Simulation summary

Zn4SSe2Te (Pmm2), P = 4 GPa
functional: DFT-PBEsol
remark: doubtful: the k-mesh, or the interpolation on it, may be too coarse
mean electronic relative permittivity: 7.567

C4H20B4Cl2N2O6 (P-1), [010] axis strained uniaxially by +2.4%
functional: GW (G0W0@r²SCAN)
calculated band gap: 7.16 eV

InB3As4 (Cm)
functional: rSCAN
density of states within about 0.2 eV of the Fermi level: 0.207 states/eV per atom

PtPd3P (C2/m)
functional: mBEEF
density of states within about 0.2 eV of the Fermi level: 0.402 states/eV per atom

Hf6CoSe2 (P-62m), [1-100] axis strained uniaxially by +2.4%
functional: DFT-HSE06
volume: 18.8 Å³ per atom

CuNiO2 (R-3m)
functional: MS0
remark: doubtful: it includes the strain energy of another functional's geometry
energy of formation: -0.98 eV per atom

La2Sc2HfZrPt4 (C222), sheared by +4.5% between the [100] and [001] axes
functional: DFT-HSE06
calculated band gap: 0.00 eV

NiGa2P3 (Cm)
functional: DFT (LDA)
energy of formation: -0.22 eV per atom

Sn2Ge5Se7 (R-3m), (0001) biaxial strain, ε = -1.5%
functional: DFT-r2SCAN
strain normal to the (0001) plane: 1.316 %

LaPdSb2 (P4/nmm), on the lattice of UPdSb2
functional: DFT-r2SCAN
density of states within about 0.4 eV of the Fermi level: 0.573 states/eV per atom

ScPdGa (P63/mmc)
functional: DFT-HSE06
remark: doubtful: it includes the strain energy of another functional's geometry
energy relative to the Pnma structure: 4.43 meV/atom

FeGa5 (I4/mcm)
functional: DFT-PBEsol
net moment: 0.12 μB per atom

La3LuIn4 (P4/mmm)
functional: MGGAC
density of states within about 0.2 eV of the Fermi level: 0.398 states/eV per atom

YPtAu4 (F-43m)
functional: SevenNet-l3i5 (machine-learned potential)
shear modulus (Hill average): 26.20 GPa
Young's modulus (Hill average): 73.89 GPa
elastic constant C11: 170.5 GPa
elastic constant C12: 120.4 GPa
elastic constant C44: 27.01 GPa
Poisson's ratio (Hill average): 0.410

Ga8P7As (Fmm2)
functional: mBJ
remark: doubtful
mean electron mass: 0.48 electron masses

Ge3P4 (P-43m)
functional: B3LYP
calculated smallest direct gap: 1.481 eV

HRhS2 (Pmn21)
functional: r²SCAN+D3(BJ)
energy of formation: -0.49 eV per atom

MoTiSiC3 (P3m1)
functional: DFT-r2SCAN
energy of formation: 0.02 eV per atom

Nb3Si2 (P4/mbm), at 15 GPa
functional: DFT (LDA)
remark: doubtful: the average over energy may be far from the value at the Fermi level itself, and can even change the other way
density of states within about 0.2 eV of the Fermi level: 0.683 states/eV per atom

C5H4N2O3Se2 (P-1)
functional: DD-r²SCANH
calculated smallest direct gap: 4.585 eV

Ag2HgSnSe2Te2 (C2)
functional: DFT-r2SCAN
energy of formation: -0.23 eV per atom

Mg5Sn2 (C2/m)
functional: GAM
energy of formation: -0.04 eV per atom

BeHg2ZnTe4 (P-4m2)
functional: r²SCAN+rVV10+SOC
volume: 29.5 Å³ per atom

Sc6Ni3Zn3BC2 (C2/m)
functional: DFT-r2SCAN
mean distance from the Ni site to its 2 nearest neighbours: 1.851 Å

LiAgScAlSe4 (C2)
functional: PET-MAD-S 1.6 (machine-learned potential)
volume: 25.4 Å³ per atom

Ba3Sc4O9 (R-3)
functional: DFT-HSE06
mean electron mass: 2.10 electron masses

LiYbO2 (I41/amd)
functional: DFT-PBEsol
mean electron mass: 0.44 electron masses

Sn2TeS6 (P-31m)
functional: M08-HX
calculated smallest direct gap: 3.968 eV

C6Al2Cl10N2S4 (P-1), P = 6 GPa
functional: HISS
calculated band gap: 1.71 eV

Ga4SeS3 (C2/m), C2/m configuration, 44% heteroatomic pairs
functional: HSE06+D3
density: 4.133 g/cm³
mean distance to the nearest neighbour: 2.347 Å
lattice constant a: 12.59 Å
lattice constant b: 7.268 Å
lattice constant c: 8.234 Å
β of the conventional cell: 104.3 °

Mg2CuAs2O8 (P-1)
functional: DFT-r2SCAN
remark: doubtful
hole mass (harmonic mean over directions): 3.265 m_e

wolframite indium niobate, [010] axis strained uniaxially by +1.5%
functional: HSE03
onset of strong absorption (10 per μm): 4.948 eV
reflectance at 589 nm: 13.96 %
refractive index at 589 nm: 2.193
extinction coefficient at 589 nm: 0.000
refractive index at 193 nm: 2.345
extinction coefficient at 193 nm: 1.427